Relaxed structures from a DFT study of interstitial H near the interface of HfO2 on In-terminated InAs(001)

They can include metastable forms and reference structures, such as a clean host or a free molecule. Learned potentials proposed many of the starting structures, and made any amorphous part.

A periodic cell (As40H3Hf42In48O95, net moment 1 μB), relaxed in r2SCAN:
228
Lattice="12.2171 0 0 0 12.2171 0 -0.5656 0.4822 28.2393" pbc="T T T"
O 0.865 0.74 0.044
In 12.03 2.76 0.241
In 5.892 3.262 0.2
In 8.617 6.884 0.406
In 9.292 11.909 0.438
In 2.863 0.122 0.713
In 2.763 6.53 0.752
As 10.675 7.962 1.586
As 1.21 4.635 1.691
As 7.37 4.899 1.692
As 10.363 1.621 1.841
As 7.36 10.792 1.773
As 4.573 1.675 1.916
As 4.537 8.034 1.851
As 1.312 10.693 2.008
In 2.906 3.257 3.218
In 11.902 6.219 3.182
In 9.045 9.297 3.217
In 12.004 0.133 3.338
In 8.851 3.301 3.255
In 5.902 6.339 3.347
In 5.986 0.115 3.424
In 2.909 9.291 3.483
As 1.352 1.732 4.76
As 10.443 4.733 4.807
As 4.355 4.786 4.825
As 1.279 7.679 4.792
As 7.522 7.816 4.811
As 7.459 1.73 4.881
As 10.449 10.849 4.853
As 4.432 10.855 4.958
In 2.851 0.241 6.325
In 12.033 3.218 6.308
In 12.007 9.262 6.286
In 8.967 0.171 6.399
In 5.88 3.249 6.356
In 2.79 6.238 6.371
In 8.957 6.26 6.369
In 6.03 9.323 6.375
As 4.446 7.739 7.824
As 1.307 10.862 7.793
As 4.344 1.74 7.901
As 10.539 1.688 7.873
As 1.289 4.736 7.927
As 7.396 4.774 7.898
As 10.487 7.794 7.883
As 7.482 10.849 7.967
In 3.194 9.623 9.08
In 8.99 3.242 9.339
In 5.89 0.2 9.385
In 11.939 6.244 9.424
In 12.017 12.331 9.406
In 2.835 3.249 9.465
In 5.899 6.281 9.493
In 9.004 9.274 9.49
H 2.105 8.448 10.513
As 7.459 1.725 10.821
As 1.273 1.681 10.909
As 4.296 4.834 11.015
As 10.394 4.782 10.978
As 7.427 7.78 11.036
As 10.652 10.706 10.98
As 4.448 10.848 10.996
As 1.087 7.611 11.304
In 8.935 12.247 12.19
In 5.992 3.318 12.33
In 11.908 3.179 12.404
In 2.797 12.369 12.396
In 8.9 6.26 12.631
In 5.97 9.315 12.625
In 2.813 6.233 12.774
In -0.101 9.431 12.898
As 4.509 1.662 13.672
As 10.199 1.677 13.743
As 7.741 10.77 13.952
As 1.222 4.518 14.086
As 7.334 4.68 14.16
As 10.538 7.641 14.215
As 4.285 7.959 14.204
As 1.517 11.094 14.293
In 6.023 12.342 15.121
In 11.794 0.445 15.34
In 3.115 3.131 15.275
In 8.508 2.7 15.521
In 11.496 5.522 15.54
In 5.601 6.103 15.514
In 9.41 9.397 15.806
In 3.237 9.743 15.97
O 3.909 4.908 16.071
O 11.059 10.793 16.054
O 10.041 4.124 16.16
O 5.179 10.809 16.239
O 6.679 1.685 16.459
O 2.75 1.679 16.649
O -0.139 2.025 16.794
H 8.146 9.353 16.978
O 9.437 1.667 17.2
O 1.556 9.253 17.326
O 10.862 8.365 17.576
O 11.772 5.365 17.711
O 5.603 6.346 17.669
O 8.417 6.546 17.668
Hf -0.266 10.123 17.75
Hf 10.697 3.218 17.849
O 4.123 9.063 17.829
Hf 1.45 1.692 18.039
Hf 3.854 5.299 18.079
Hf 5.681 10.369 18.192
Hf 5.828 1.819 18.286
O 4.687 3.368 18.305
O 0.774 11.945 18.293
Hf 10.224 6.718 18.513
O 4.895 12.289 18.503
O 2.266 3.92 18.557
O 10.11 10.896 18.632
O 7.522 11.401 18.553
O 2.281 6.544 18.705
Hf 9.073 0.494 18.822
Hf 7.063 6.808 19.016
O 6.893 8.885 19.038
Hf 2.568 8.68 19.094
O 0.1 3.088 19.221
O 9.735 4.599 19.169
O 7.547 2.036 19.274
Hf 0.754 5.162 19.452
O 2.583 1.293 19.697
O 10.017 2.127 19.662
O 0.449 9.62 19.688
Hf 8.631 9.96 19.74
O 2.884 10.598 19.761
O 9.017 7.781 19.874
O 11.748 6.873 19.98
O 4.35 5.12 20.056
O 7.218 5.074 20.088
Hf 3.459 3.229 20.24
O 4.329 7.913 20.188
Hf 8.455 3.506 20.336
O 5.32 10.463 20.255
O 5.037 1.905 20.428
Hf 1.21 11.505 20.418
Hf 4.224 12.133 20.467
O 11.715 12.528 20.578
O 8.983 11.851 20.77
O 2.13 4.916 20.999
Hf 11.529 2.381 21.117
O 1.832 7.865 21.123
Hf -0.067 8.419 21.28
O 10.215 9.539 21.252
O -0.301 4.547 21.394
Hf 3.453 6.516 21.421
O 6.871 7.304 21.478
Hf 5.608 8.909 21.497
O 7.666 9.766 21.705
O 1.223 2.531 21.831
O 2.636 12.171 21.841
O 5.799 12.359 21.898
O 9.716 3.238 22.003
O 6.965 3.292 22.038
O 8.87 5.853 22.047
Hf 8.868 7.957 22.022
Hf 10.563 11.516 22.097
O 0.395 10.461 22.176
O 3.721 2.93 22.282
Hf 6.894 5.31 22.34
O 4.988 5.616 22.518
Hf 5.499 1.973 22.596
O 11.186 1.169 22.721
O 10.847 7.446 22.655
Hf 10.555 5.105 22.814
O 4.221 8.067 22.778
Hf 1.409 4.475 22.893
Hf 7.151 11.418 23.145
Hf 2.313 1.464 23.226
O 5.58 10.119 23.228
O 2.724 5.889 23.326
O 9.032 12.267 23.431
O 0.081 5.652 23.837
Hf 9.832 1.958 23.985
O 8.597 8.063 23.981
O 4.079 1.066 24.094
O 6.691 1.071 24.081
O 11.102 3.521 24.129
O 10.837 10.628 24.051
O 1.881 3.169 24.326
O 1.016 0.432 24.356
O 6.848 5.36 24.352
Hf 4.526 6.151 24.435
Hf 0.724 10.598 24.375
Hf 4.264 9.266 24.552
O 9.825 5.746 24.682
O 0.38 8.591 24.69
O 2.743 10.589 24.714
Hf 10.587 7.837 24.811
O 8.38 3.042 24.878
O 7.751 10.542 24.952
O 5.757 7.826 25.065
O 3.191 7.661 25.256
O 4.136 4.544 25.428
O 10.632 0.963 25.534
Hf 9.601 11.216 25.65
Hf 11.583 4.821 25.718
Hf 7.471 8.597 25.72
Hf 6.996 1.836 25.937
Hf 8.252 4.885 25.886
O 9.704 9.145 26.044
O 5.055 10.45 26.044
Hf 3.913 12.259 25.992
Hf 1.352 7.378 26.093
O 1.373 5.348 26.182
Hf 0.333 1.008 26.297
Hf 2.532 3.675 26.296
O 11.526 6.831 26.256
O 0.22 11.114 26.322
O 2.423 1.446 26.51
O 8.209 0.501 26.633
O 0.266 3.132 26.568
O 8.097 6.771 26.607
O 5.274 1.276 26.687
O 6.905 3.652 26.961
O 10.026 4.346 26.965
H 2.903 6.722 27.401
O 1.022 8.461 27.733
O 6.928 8.913 27.661
O 10.08 11.192 27.663
O 3.502 11.489 27.847
O 3.365 4.078 27.995
In -0.412 10.015 28.16
In 5.178 10.113 28.207

A periodic cell (As40H3Hf42In48O95, charge -1), relaxed in r2SCAN:
228
Lattice="12.2171 0 0 0 12.2171 0 -0.5656 0.4822 28.2393" pbc="T T T"
O 0.879 0.731 0.043
In 5.9 3.25 0.222
In 12.04 2.751 0.251
In 8.623 6.879 0.413
In 9.294 11.899 0.452
In 2.863 0.102 0.736
In 2.766 6.516 0.767
As 10.67 7.956 1.612
As 1.212 4.62 1.711
As 7.382 4.889 1.706
As 7.36 10.779 1.785
As 10.375 1.608 1.857
As 4.569 1.663 1.934
As 4.539 8.022 1.87
As 1.31 10.676 2.027
In 11.91 6.214 3.212
In 2.892 3.228 3.258
In 8.857 3.288 3.28
In 9.027 9.279 3.259
In 5.981 0.095 3.447
In 12.006 0.113 3.375
In 5.915 6.326 3.374
In 2.903 9.27 3.515
As 1.364 1.684 4.809
As 10.441 4.727 4.827
As 4.356 4.769 4.832
As 1.275 7.668 4.827
As 7.461 1.709 4.896
As 7.503 7.81 4.866
As 10.45 10.825 4.88
As 4.429 10.838 4.983
In 12.031 3.197 6.321
In 2.86 0.188 6.415
In 8.972 0.153 6.428
In 5.862 3.216 6.372
In 2.813 6.228 6.4
In 8.982 6.274 6.418
In 11.998 9.245 6.354
In 5.974 9.296 6.451
As 4.332 1.746 7.947
As 10.539 1.672 7.902
As 1.276 4.728 7.904
As 7.384 4.762 7.882
As 4.378 7.759 7.902
As 1.355 10.77 7.852
As 10.55 7.728 7.96
As 7.489 10.822 7.988
In 8.95 3.227 9.343
In 12.02 12.246 9.382
In 5.862 12.372 9.396
In 2.756 3.265 9.528
In 5.876 6.262 9.474
In 9.023 9.232 9.499
In 2.876 9.285 9.454
In -0.15 6.197 9.606
As 7.447 1.687 10.828
As 1.31 1.533 10.894
H 1.151 4.646 10.955
As 4.312 4.817 11.026
As 10.275 4.812 10.968
As 7.398 7.775 11.034
As 10.624 10.7 11.01
As 4.442 10.78 10.965
As 1.342 7.851 11.074
In 0.072 3.539 12.074
In 6.004 3.304 12.323
In 9.038 12.36 12.255
In 2.846 12.282 12.398
In 8.856 6.275 12.642
In 5.98 9.349 12.61
In 2.779 6.315 12.66
In -0.019 9.363 12.78
As 10.363 1.889 13.632
As 4.491 1.664 13.664
As 7.745 10.843 13.924
As 1.272 4.636 14.138
As 7.329 4.67 14.171
As 10.547 7.664 14.175
As 4.31 7.963 14.181
As 1.498 11.061 14.276
In 6.005 12.365 15.121
In 11.761 0.472 15.266
In 3.11 3.151 15.258
In 8.585 2.664 15.445
In 11.48 5.548 15.523
In 5.601 6.108 15.498
In 9.377 9.485 15.682
In 3.24 9.724 15.939
O 11.051 10.826 16.043
O 3.943 4.899 16.084
O 10.052 4.139 16.161
O 5.168 10.814 16.23
O 6.698 1.691 16.451
O 2.76 1.695 16.64
O -0.136 2.017 16.79
H 8.23 9.317 16.963
O 9.445 1.673 17.19
O 1.568 9.261 17.315
O 10.911 8.357 17.596
O 11.781 5.373 17.706
O 5.619 6.353 17.664
O 8.436 6.539 17.668
Hf -0.271 10.122 17.724
Hf 10.709 3.22 17.835
O 4.129 9.062 17.818
Hf 1.455 1.688 18.023
Hf 3.873 5.303 18.078
Hf 5.683 10.37 18.179
Hf 5.846 1.822 18.268
O 4.704 3.371 18.317
O 0.791 11.946 18.298
Hf 10.244 6.726 18.508
O 7.534 11.399 18.535
O 4.91 12.293 18.497
O 2.281 3.927 18.553
O 10.125 10.899 18.629
O 2.294 6.548 18.703
Hf 9.083 0.496 18.805
Hf 7.08 6.81 19.006
O 6.906 8.887 19.016
Hf 2.573 8.685 19.079
O 0.112 3.09 19.215
O 9.749 4.593 19.172
O 7.556 2.033 19.271
Hf 0.766 5.161 19.44
O 2.595 1.298 19.689
O 10.028 2.122 19.655
O 0.46 9.623 19.676
Hf 8.642 9.962 19.726
O 2.9 10.598 19.758
O 9.027 7.786 19.872
O 11.759 6.866 19.986
O 4.361 5.126 20.058
O 7.23 5.076 20.088
Hf 3.472 3.228 20.232
O 4.338 7.918 20.187
O 5.335 10.465 20.247
Hf 8.467 3.506 20.328
O 5.047 1.904 20.431
Hf 1.219 11.505 20.399
Hf 4.236 12.136 20.46
O 11.725 12.528 20.58
O 8.993 11.851 20.758
O 2.137 4.916 20.993
Hf 11.535 2.382 21.11
O 1.84 7.87 21.119
O 10.223 9.542 21.247
Hf -0.058 8.423 21.269
O -0.293 4.543 21.397
Hf 3.458 6.519 21.414
O 6.879 7.31 21.476
Hf 5.613 8.911 21.494
O 7.673 9.77 21.701
O 1.228 2.528 21.83
O 2.646 12.174 21.832
O 5.806 12.356 21.9
O 9.721 3.24 21.999
O 6.97 3.293 22.038
O 8.878 5.86 22.05
Hf 8.876 7.964 22.018
Hf 10.57 11.517 22.088
O 0.401 10.46 22.173
O 3.727 2.931 22.28
Hf 6.901 5.312 22.333
O 4.997 5.624 22.516
Hf 5.504 1.973 22.593
O 11.189 1.173 22.717
O 10.857 7.452 22.656
Hf 10.562 5.104 22.812
O 4.224 8.071 22.777
Hf 1.417 4.473 22.886
Hf 7.157 11.416 23.146
Hf 2.318 1.46 23.222
O 5.587 10.116 23.232
O 2.73 5.89 23.32
O 9.036 12.266 23.423
O 0.087 5.646 23.837
Hf 9.836 1.955 23.983
O 8.604 8.066 23.98
O 10.84 10.627 24.049
O 4.084 1.062 24.093
O 6.697 1.069 24.083
O 11.1 3.52 24.131
O 1.884 3.167 24.322
O 6.857 5.357 24.349
O 1.02 0.428 24.352
Hf 4.529 6.151 24.431
Hf 0.725 10.595 24.37
Hf 4.268 9.264 24.554
O 9.83 5.746 24.682
O 0.387 8.59 24.698
O 2.746 10.586 24.713
Hf 10.594 7.834 24.809
O 8.385 3.037 24.881
O 7.758 10.543 24.957
O 5.763 7.823 25.064
O 3.195 7.659 25.26
O 4.138 4.541 25.417
O 10.637 0.96 25.531
Hf 11.587 4.816 25.72
Hf 7.476 8.595 25.723
Hf 9.61 11.213 25.655
Hf 7.003 1.832 25.941
Hf 8.255 4.881 25.886
O 9.711 9.142 26.046
Hf 3.916 12.256 25.994
Hf 1.356 7.375 26.103
O 5.056 10.443 26.051
O 1.377 5.344 26.186
Hf 0.342 1.004 26.297
Hf 2.54 3.67 26.293
O 11.531 6.827 26.256
O 0.218 11.111 26.321
O 2.429 1.445 26.497
O 8.217 0.499 26.641
O 0.269 3.127 26.571
O 8.101 6.767 26.61
O 5.281 1.267 26.689
O 6.908 3.648 26.963
O 10.029 4.343 26.964
H 2.902 6.719 27.411
O 1.022 8.453 27.744
O 6.93 8.906 27.662
O 10.083 11.187 27.669
O 3.5 11.486 27.848
O 3.382 4.069 27.986
In -0.41 10.01 28.173
In 5.176 10.104 28.217

A periodic cell (As40H3Hf42In48O95, charge -1), relaxed in r2SCAN:
228
Lattice="12.2171 0 0 0 12.2171 0 -0.5656 0.4822 28.2393" pbc="T T T"
O 0.903 0.727 0.05
In 5.904 3.244 0.228
In 12.066 2.751 0.265
In 8.625 6.874 0.417
In 9.294 11.901 0.451
In 2.862 0.076 0.77
In 2.765 6.522 0.766
As 10.678 7.948 1.611
As 1.222 4.629 1.723
As 7.386 4.884 1.709
As 10.379 1.612 1.848
As 7.361 10.783 1.783
As 4.572 1.655 1.935
As 4.534 8.025 1.873
As 1.303 10.653 2.046
In 11.924 6.226 3.233
In 9.038 9.283 3.247
In 2.913 3.237 3.261
In 8.869 3.288 3.285
In 12.001 0.113 3.371
In 5.904 6.318 3.368
In 5.982 0.094 3.454
In 2.901 9.252 3.542
As 1.367 1.691 4.785
As 10.457 4.72 4.838
As 4.359 4.773 4.848
As 7.502 7.81 4.833
As 7.463 1.712 4.899
As 1.28 7.66 4.872
As 10.441 10.835 4.871
As 4.435 10.835 4.992
In 12.037 3.168 6.335
In 2.857 0.206 6.396
In 8.969 0.154 6.431
In 5.882 3.232 6.382
In 8.936 6.245 6.387
In 6.011 9.301 6.446
In 12.006 9.281 6.37
In 2.819 6.221 6.463
As 1.321 10.861 7.846
As 4.373 1.711 7.94
As 10.522 1.677 7.911
As 1.313 4.645 7.933
As 7.41 4.741 7.924
As 4.462 7.735 7.882
As 10.43 7.797 7.885
As 7.487 10.84 8.005
H 1.355 7.758 8.309
In 0.06 6.551 9.293
In 2.644 9.056 9.271
In 9.048 3.288 9.4
In 5.836 12.322 9.449
In 12.027 12.319 9.412
In 2.841 3.199 9.499
In 5.908 6.264 9.491
In 8.993 9.254 9.528
As 7.462 1.709 10.795
As 10.548 4.918 10.858
As 4.316 10.676 10.862
As 1.277 1.647 10.957
As 4.296 4.826 11.035
As 10.672 10.682 11.011
As 7.419 7.757 11.071
As 1.345 7.84 11.256
In 8.965 12.268 12.176
In 11.908 3.247 12.349
In 5.995 3.287 12.315
In 2.856 12.277 12.345
In 8.982 6.228 12.566
In 5.91 9.36 12.557
In 2.812 6.306 12.753
In -0.028 9.36 12.887
As 4.49 1.646 13.654
As 10.236 1.702 13.724
As 7.706 10.802 13.909
As 1.232 4.556 14.064
As 7.362 4.674 14.12
As 10.527 7.657 14.22
As 4.34 7.95 14.223
As 1.53 11.09 14.284
In 6.005 12.357 15.114
In 3.102 3.138 15.24
In 11.82 0.442 15.314
In 8.533 2.715 15.495
In 11.513 5.548 15.528
In 5.637 6.08 15.504
In 9.354 9.482 15.696
In 3.241 9.725 15.95
O 11.047 10.808 16.047
O 10.069 4.134 16.149
O 3.943 4.888 16.066
O 5.172 10.814 16.236
O 6.689 1.693 16.451
O 2.755 1.697 16.64
O -0.136 2.011 16.794
H 8.212 9.355 16.985
O 9.431 1.688 17.195
O 1.565 9.255 17.319
O 10.904 8.355 17.604
O 11.785 5.37 17.706
O 5.621 6.334 17.664
O 8.429 6.54 17.669
Hf -0.275 10.113 17.731
Hf 10.71 3.222 17.837
O 4.13 9.062 17.824
Hf 1.46 1.692 18.032
Hf 3.868 5.293 18.067
Hf 5.684 10.369 18.185
Hf 5.842 1.816 18.277
O 4.702 3.366 18.314
O 0.788 11.946 18.296
Hf 10.237 6.722 18.51
O 7.53 11.404 18.544
O 4.904 12.29 18.502
O 2.279 3.921 18.552
O 10.122 10.902 18.63
O 2.294 6.543 18.698
Hf 9.082 0.498 18.81
Hf 7.074 6.808 19.012
O 6.904 8.886 19.023
Hf 2.573 8.681 19.083
O 0.111 3.09 19.216
O 9.746 4.592 19.166
O 7.554 2.033 19.275
Hf 0.766 5.162 19.444
O 2.597 1.297 19.691
O 10.029 2.123 19.656
O 0.458 9.62 19.68
Hf 8.641 9.962 19.73
O 2.897 10.595 19.76
O 9.025 7.782 19.873
O 4.36 5.124 20.049
O 11.757 6.864 19.986
O 7.231 5.074 20.089
Hf 3.473 3.229 20.235
O 4.34 7.916 20.187
Hf 8.466 3.504 20.331
O 5.332 10.463 20.252
O 5.047 1.902 20.431
Hf 1.217 11.503 20.402
Hf 4.233 12.133 20.466
O 11.725 12.527 20.581
O 8.993 11.852 20.761
O 2.14 4.914 20.993
Hf 11.536 2.381 21.113
O 1.84 7.865 21.117
O 10.222 9.541 21.246
Hf -0.059 8.421 21.273
O -0.292 4.544 21.396
Hf 3.461 6.516 21.413
O 6.879 7.307 21.478
Hf 5.614 8.91 21.497
O 7.673 9.769 21.702
O 1.228 2.527 21.831
O 2.642 12.173 21.834
O 5.807 12.354 21.901
O 9.723 3.241 21.999
O 6.972 3.291 22.039
O 8.879 5.858 22.048
Hf 8.876 7.962 22.02
Hf 10.57 11.516 22.092
O 0.4 10.456 22.173
O 3.728 2.93 22.28
Hf 6.903 5.309 22.339
O 4.997 5.617 22.512
Hf 5.504 1.97 22.596
O 11.187 1.171 22.718
O 10.857 7.45 22.655
Hf 10.562 5.103 22.814
O 4.227 8.066 22.778
Hf 1.417 4.474 22.887
Hf 2.317 1.459 23.227
O 5.587 10.115 23.233
Hf 7.157 11.415 23.152
O 2.731 5.889 23.318
O 9.037 12.264 23.427
O 0.087 5.646 23.838
Hf 9.841 1.952 23.992
O 8.604 8.065 23.981
O 4.087 1.06 24.089
O 6.698 1.068 24.084
O 11.102 3.519 24.132
O 10.841 10.624 24.051
O 1.014 0.425 24.349
O 1.882 3.168 24.321
O 6.852 5.358 24.35
Hf 4.533 6.149 24.429
Hf 0.726 10.593 24.375
Hf 4.269 9.263 24.558
O 9.83 5.745 24.68
O 0.388 8.586 24.695
O 2.747 10.586 24.713
Hf 10.594 7.833 24.81
O 8.385 3.037 24.879
O 7.758 10.54 24.96
O 5.765 7.822 25.065
O 3.197 7.656 25.258
O 4.138 4.54 25.414
O 10.643 0.957 25.536
Hf 11.585 4.813 25.723
Hf 7.477 8.592 25.728
Hf 9.612 11.212 25.658
Hf 7.004 1.831 25.942
Hf 8.259 4.879 25.892
O 9.712 9.14 26.048
Hf 3.915 12.257 25.997
Hf 1.358 7.37 26.1
O 5.054 10.44 26.055
O 1.376 5.339 26.189
Hf 0.351 1 26.303
Hf 2.543 3.668 26.293
O 11.531 6.824 26.257
O 0.223 11.107 26.324
O 2.431 1.45 26.474
O 8.221 0.499 26.638
O 0.266 3.123 26.576
O 8.103 6.766 26.61
O 5.283 1.264 26.689
O 6.91 3.645 26.964
O 10.026 4.347 26.962
H 2.901 6.716 27.411
O 1.024 8.453 27.738
O 6.931 8.902 27.666
O 10.086 11.187 27.67
O 3.494 11.488 27.848
O 3.387 4.064 27.985
In -0.411 10.004 28.177
In 5.176 10.104 28.221

A periodic cell (As40H3Hf42In48O95, net moment 1 μB), relaxed in r2SCAN:
228
Lattice="12.2171 0 0 0 12.2171 0 -0.5656 0.4822 28.2393" pbc="T T T"
O 0.868 0.737 0.038
In 12.028 2.755 0.239
In 5.887 3.265 0.194
In 8.613 6.888 0.402
In 9.29 11.902 0.443
In 2.861 0.113 0.718
In 2.756 6.516 0.753
As 10.664 7.967 1.594
As 1.203 4.624 1.703
As 7.36 4.904 1.685
As 10.363 1.616 1.848
As 7.358 10.785 1.782
As 4.577 1.668 1.913
As 4.526 8.028 1.854
As 1.306 10.687 2.013
In 2.892 3.22 3.226
In 11.881 6.213 3.183
In 9.031 9.288 3.244
In 8.837 3.299 3.252
In 5.978 0.105 3.435
In 12.001 0.127 3.355
In 5.903 6.34 3.351
In 2.896 9.278 3.493
As 1.367 1.693 4.793
As 10.427 4.727 4.808
As 4.358 4.76 4.813
As 1.249 7.679 4.803
As 7.49 7.827 4.846
As 7.455 1.722 4.891
As 10.449 10.84 4.872
As 4.43 10.837 4.966
In 12.081 3.263 6.324
In 2.871 6.306 6.325
In 12.01 9.278 6.341
In 2.832 0.164 6.371
In 8.988 0.187 6.415
In 5.872 3.236 6.372
In 8.935 6.249 6.365
In 6.005 9.339 6.442
As 4.34 1.701 7.905
As 10.568 1.702 7.889
As 7.39 4.762 7.908
As 4.418 7.807 7.883
As 10.457 7.783 7.891
As 1.347 10.787 7.874
As 7.5 10.864 7.989
As 1.568 5.063 8.281
H 2.472 5.951 9.18
In 8.984 3.226 9.34
In 2.877 9.284 9.448
In 12.007 12.281 9.385
In 5.861 12.37 9.407
In 5.866 6.274 9.468
In 8.985 9.262 9.506
In 2.89 3.146 9.562
In 11.889 6.402 9.601
As 7.447 1.709 10.822
As 1.246 1.625 10.937
As 10.367 4.777 10.996
As 7.399 7.767 11.044
As 10.643 10.689 11
As 4.416 10.798 10.973
As 4.339 4.803 11.058
As 1.317 7.876 11.098
In 8.935 12.247 12.191
In 11.92 3.195 12.403
In 6.035 3.313 12.365
In 2.833 12.338 12.398
In 8.901 6.282 12.638
In 5.958 9.348 12.616
In 2.783 6.324 12.652
In -0.011 9.391 12.822
As 4.508 1.671 13.675
As 10.208 1.683 13.735
As 1.24 4.583 14.034
As 7.735 10.784 13.959
As 7.353 4.702 14.184
As 10.574 7.661 14.185
As 4.281 7.96 14.18
As 1.515 11.091 14.284
In 6.011 12.35 15.121
In 3.099 3.16 15.243
In 11.799 0.442 15.329
In 8.526 2.716 15.515
In 11.518 5.544 15.523
In 5.584 6.112 15.499
In 9.421 9.406 15.771
In 3.231 9.73 15.955
O 11.063 10.8 16.047
O 10.076 4.134 16.137
O 3.907 4.917 16.065
O 5.155 10.812 16.227
O 6.693 1.698 16.446
O 2.736 1.708 16.621
O -0.139 2.016 16.786
H 8.17 9.328 16.956
O 9.435 1.69 17.192
O 1.562 9.256 17.314
O 10.876 8.366 17.567
O 11.785 5.377 17.694
O 5.609 6.35 17.653
O 8.426 6.545 17.657
Hf -0.263 10.126 17.74
Hf 10.709 3.228 17.836
O 4.127 9.06 17.816
Hf 1.456 1.7 18.028
Hf 3.861 5.304 18.073
Hf 5.679 10.372 18.181
Hf 5.838 1.827 18.275
O 4.695 3.374 18.297
O 0.783 11.949 18.284
Hf 10.232 6.725 18.503
O 7.528 11.404 18.531
O 4.904 12.297 18.491
O 2.274 3.927 18.55
O 10.116 10.9 18.619
O 2.287 6.55 18.699
Hf 9.078 0.5 18.809
Hf 7.071 6.812 19.001
O 6.899 8.89 19.017
Hf 2.573 8.683 19.086
O 0.108 3.094 19.207
O 9.745 4.603 19.155
O 7.553 2.039 19.267
Hf 0.761 5.168 19.444
O 10.026 2.131 19.65
O 2.595 1.3 19.682
O 0.457 9.622 19.678
Hf 8.634 9.965 19.726
O 2.892 10.604 19.748
O 9.02 7.786 19.862
O 4.357 5.127 20.049
O 11.753 6.875 19.972
O 7.226 5.079 20.076
Hf 3.466 3.233 20.233
O 4.332 7.92 20.181
O 5.327 10.468 20.242
Hf 8.463 3.512 20.325
O 5.045 1.911 20.419
Hf 1.216 11.507 20.406
Hf 4.23 12.14 20.456
O 11.722 12.532 20.569
O 8.99 11.857 20.751
O 2.135 4.921 20.99
Hf 11.534 2.384 21.107
O 1.835 7.869 21.116
O 10.219 9.544 21.239
Hf -0.063 8.424 21.273
O -0.297 4.55 21.386
Hf 3.458 6.521 21.415
O 6.874 7.31 21.469
Hf 5.611 8.914 21.491
O 7.669 9.773 21.694
O 1.229 2.533 21.82
O 2.641 12.176 21.827
O 5.801 12.362 21.892
O 9.72 3.243 21.992
O 6.97 3.297 22.029
O 8.874 5.859 22.038
Hf 8.871 7.964 22.012
Hf 10.566 11.52 22.086
O 0.397 10.463 22.167
O 3.726 2.933 22.274
Hf 6.898 5.315 22.331
O 4.992 5.62 22.512
Hf 5.504 1.977 22.59
O 10.851 7.451 22.647
O 11.188 1.174 22.711
Hf 10.558 5.108 22.806
O 4.223 8.071 22.771
Hf 1.413 4.478 22.884
Hf 7.151 11.422 23.145
Hf 2.315 1.465 23.219
O 5.583 10.12 23.223
O 2.728 5.891 23.319
O 9.032 12.272 23.413
O 0.083 5.653 23.829
Hf 9.833 1.959 23.977
O 8.599 8.068 23.972
O 10.837 10.632 24.042
O 4.081 1.067 24.087
O 6.693 1.073 24.078
O 11.101 3.523 24.121
O 1.016 0.433 24.347
O 1.882 3.171 24.317
O 6.851 5.361 24.344
Hf 4.528 6.153 24.43
Hf 0.722 10.599 24.369
Hf 4.264 9.268 24.548
O 9.826 5.747 24.674
O 0.382 8.593 24.686
O 2.742 10.59 24.707
Hf 10.589 7.838 24.804
O 8.382 3.042 24.874
O 7.755 10.547 24.949
O 5.76 7.827 25.058
O 3.193 7.662 25.253
O 4.136 4.547 25.425
O 10.632 0.964 25.525
Hf 9.606 11.217 25.65
Hf 11.583 4.82 25.712
Hf 7.472 8.6 25.714
Hf 7 1.837 25.936
Hf 8.253 4.886 25.88
O 9.707 9.146 26.039
O 5.054 10.45 26.041
Hf 3.915 12.261 25.987
Hf 1.353 7.379 26.091
O 1.372 5.348 26.176
O 11.526 6.83 26.249
Hf 0.335 1.009 26.291
Hf 2.532 3.674 26.288
O 0.215 11.115 26.315
O 2.423 1.446 26.497
O 8.212 0.501 26.635
O 0.265 3.132 26.563
O 8.099 6.773 26.601
O 5.275 1.278 26.681
O 6.906 3.654 26.956
O 10.027 4.347 26.958
H 2.899 6.717 27.401
O 1.019 8.455 27.733
O 6.925 8.916 27.654
O 10.08 11.19 27.663
O 3.501 11.49 27.842
O 3.358 4.072 27.991
In -0.41 10.014 28.161
In 5.175 10.112 28.207
